Computed values

formula  symmetry  case  method  remark  result
yttrium aluminum chromium nitride (Y6Al2CrN3)  C2/m, #12  -  DFT-r2SCAN  not the ground state  magnetic moment per atom 0.39 μB per atom
MgInBr2Cl  P4/mmm, #123  -  DFT (LDA)  -  calculated band gap 2.41 eV
NaLuBi2O6  R3  -  DFT-PBEsol  doubtful  direction-averaged optical dielectric constant 7.120; n∞ (orientational average) 2.668
Li2PdF3Br  Amm2, #38  -  DFT-PBEsol  -  average volume per atom 14.0 Å^3/atom
barium molybdenum oxide (BaMo2O4)  Imma, #74  -  r2SCAN0  doubtful: it relaxed to a cell whose proportions differ from the given one's by over 8%  calculated band gap 3.88 eV
ordered Sc0.5Ga0.25Al0.25N  P3m1, #156  -  DD-PBE0  -  calculated lowest direct band-gap energy E_dir 4.174 eV
lanthanum nickel antimonide (LaNiSb2)  P4/nmm, #129  -0.5% biaxial strain in the (110) plane  DFT-PBEsol  -  DOS within ~0.2 eV of EF 0.674 states/eV per atom; E_strain 0.479 meV per atom; avg. in-plane stress (+ = tension) -0.684 GPa
niobium aluminum tin carbide (Nb4AlSnC2)  P-6m2, #187  -  DFT-HSE06  -  calculated band gap 0.00 eV